Q: What does BEEF-vdW give for intermetallic Hf4Mn [Ibam] (under biaxial strain of -1% in the (001) plane)?
A: The density of states within about 0.2 eV of the Fermi energy is 1.104 states/eV per atom, the spin polarization P close to the Fermi level is -10.03 % and the max. atomic spin moment m_s is 0.624 Bohr magnetons.

Q: What does PBEsol+D3(BJ) give for Cu3Ti-type Cu3Sn?
A: The density of states within about 0.2 eV of the Fermi energy is 0.270 states/eV per atom.

Q: What does HISS give for AsO2Ti3 [P-3m1]?
A: The density of states within about 0.2 eV of the Fermi energy is 0.551 states/eV per atom, the elastic constant C11 is 160.2 GPa, the elastic constant C12 is 266.8 GPa, the elastic constant C13 is 171.7 GPa, the elastic constant C33 is 310.1 GPa and the elastic constant C44 is 85.36 GPa.

Q: What does r²SCAN give for NaCl-type indium phosphide (uniaxial [110] strain of +1.6%)?
A: The density of states within about 0.2 eV of the Fermi energy is 0.510 states/eV per atom, the average electron speed at the Fermi level is 6.894 10⁵ m/s, the energy relative to the unstrained structure is 1.979 meV per atom and the tension-positive uniaxial stress is 1.834 GPa.